Calculated properties

We ran r2SCAN meta-GGA on an O atom (bonded to 3 In and 2 Zn; 3.43 Å from the defect) at interstitial H (charge +1; as a hydroxyl; nearest metals Zn at 2.5 Å, In at 2.6 Å, In at 2.6 Å, In at 3.3 Å and Zn at 3.4 Å) in a-In–Ga–Zn–O with cation ratio In:Ga:Zn = 4:1:1 (remark: such values missed their lab check; a learned potential made the glass) and found that its ¹⁷O C_Q is -1.88 MHz and its quadrupole asymmetry parameter η is 0.70. When the conversion of adsorbed Ru(acac)2(CO)2 into adsorbed Ru(CH3C(O)CHC(CH2)O)(acac)(CO)2 plus adsorbed H on Ru(10-15) covered beforehand with 5.9 Si per nm² (1.69 nm² cell, acac: acetylacetonate) is calculated with harmonic transition-state theory on RPBE//rev-vdW-DF2 (remark: may be too fast, as any rise to the separated fragments isn't counted), the log10 of the reaction probability per gas-surface collision at 300 °C is -21.0.